First-principles data

- monoclinic HfO2, complex formed by C replacing O and W replacing Hf, charge +1, spin 1/2, on the O site with 4 Hf at a mean 2.20 Å, about C1 symmetry, nucleus: W with 6 O at 1.89 to 2.25 Å and 1 C at 1.91 Å, part of the defect, 1.91 Å from the atom with the most spin: PBEsol on HSE06 geometries (remark: transition-metal guests' couplings missed their lab check; this charge is never the stable one; the PAW potential made test molecules' isotropic parts too large; the isotropic part lacks core polarization) ¹⁸³W Fermi contact coupling a_iso -19.7 MHz